Computed values

crystal	symmetry	system	functional	remark	result	lab value
BaZnMnO4	Fmm2	-	HSE06	-	largest spin moment on one atom 2.879 μB	-
hexagonal CrW4NbN6	P-6m2, No. 187	spin-polarized, FM	HSE06	doubtful	volume 10.3 Å³/atom	-
trigonal Ta2Mg4O9	P321, No. 150	-	SevenNet-l3i5 (machine-learned potential)	-	energy of formation -2.71 eV/atom	-
monoclinic CdClI	P21/m, No. 11	under uniaxial strain of +3.6% in the [001] direction, other dimensions fixed	r2SCAN+D3(BJ)	doubtful	hole mass (harmonic mean over directions) 0.724 m_e	-
orthorhombic GaAlCuCo2Ti	Pmm2, No. 25	Pmm2 ordering, 50% unlike pairs	PET-OMat-S (machine-learned potential)	-	volume 12.8 Å³/atom	-
GaAlS3	Cmc21	-	r2SCAN+D3(BJ)	-	volume 19.4 Å³/atom	-
Cu2InAlO4	P2/m	+1% biaxial strain in the (100) plane	HSE06	-	computed band gap 2.09 eV	-
tetragonal Al2CoNi2FeMn2	P-4m2, No. 115	at the lattice parameters of Mn2FeIr2CoAl2	PBEsol	-	bulk modulus 135 GPa	-
Zn2SbMn3O8	R-3m	-	r2SCAN	not the ground state	transverse speed of sound in a polycrystal 3.248 km/s; elastic Debye temperature 479.7 K	-
trigonal Al3Ni2Co	P-3m1, No. 164	-	HSE06	-	computed band gap 0.00 eV	-
orthorhombic Si2GeSn	Pmm2, No. 25	(001) biaxial strain, ε = +3%	r2SCAN	-	longest distance from Ge to its first shell of neighbours 2.624 Å; strain normal to the (001) plane -2.368 %	-
orthorhombic SnBa3O4	Pmm2, No. 25	-	SevenNet-0 (machine-learned potential)	doubtful: it relaxed to a cell whose proportions differ from the given one's by over 8%	volume 20.5 Å³/atom	-
rhombohedral Al6GaP6Sb	R3m, No. 160	-	PET-OMAD-S (machine-learned potential)	-	lowest optical phonon at the zone centre (negative if imaginary) 41.27 cm⁻¹	-
In5N3Sb2	R3m	-	vdW-DF	doubtful	density of states within about 0.2 eV of the Fermi level 0.301 states/eV per atom	-
KOsO3	Pm-3m	-	SG4	-	bulk modulus 215 GPa	-
tetragonal In2Au4Ca	I4/mmm, No. 139	-	r2SCAN	-	density of states within about 0.2 eV of the Fermi level 0.268 states/eV per atom	-
monoclinic Cu2SiSe3	Cc, No. 9	-	HSE06	doubtful: it includes the strain energy of another functional's geometry	energy of formation -0.43 eV/atom	-
BaSrAl2F10	Imm2	-	HSE06	-	energy of formation -3.71 eV/atom	-
hexagonal AlTaHf	P63/mmc, No. 194	-	r2SCAN	-	bulk modulus 151 GPa	-
monoclinic C4H8N2O4	C2/m, No. 12	-	LDA	-	computed band gap 2.56 eV	-
Ca2HfMoO6	Fm-3m	-	PBEsol	-	energy of formation -2.85 eV/atom	-
rock-salt InP	Fm-3m, No. 225	under 1 GPa	HSE06	-	computed band gap 0.00 eV	InP (zincblende, F-43m) at ambient pressure: band gap 1.34 eV (300 K, direct)
rhombohedral CdHgSeTe	R3m, No. 160	-	r2SCAN	-	volume 32.4 Å³/atom	-
tetragonal TiAg4Te4	I-42m, No. 121	-	r2SCAN	-	computed band gap 1.13 eV	-
CuAlSSe	I212121	+1% biaxial strain in the (010) plane	r2SCAN	-	energy relative to the unstrained cell 1.139 meV/atom; mean in-plane stress, positive in tension 0.956 GPa	-
monoclinic Bi2Sn3Se3Te3	C2/m, No. 12	-	PBEsol	-	density of states within about 0.4 eV of the Fermi level 0.308 states/eV per atom	-
orthorhombic HfSrSe3	Cmcm, No. 63	-	PBEsol	-	energy of formation -1.56 eV/atom	-
4H-ZnS	-	+1.8% shear, axes [0001] and [1-100]	vdW-DF2	-	hole mass (harmonic mean over directions) 0.381 m_e; energy relative to the unstrained cell 0.571 meV/atom; shear stress 0.462 GPa	unstrained ZnS (phase not stated): hole mass 0.58 m_e
rhombohedral SnAu2U	R-3m, No. 166	-	HSE06	doubtful: it includes the strain energy of another functional's geometry	energy of formation -0.55 eV/atom	-
IrAg7	Fm-3m	at 12 GPa	r2SCAN	-	density of states within about 0.2 eV of the Fermi level 0.363 states/eV per atom	-
CdZn3Se3Te	Imm2	-	r2SCAN	-	hole mass (harmonic mean over directions) 0.273 m_e	-
tetragonal AuMo2	I4/mmm, No. 139	under 20 GPa	LDA	-	density of states within about 0.2 eV of the Fermi level 0.694 states/eV per atom; mean Fermi velocity 5.907 10⁵ m/s	-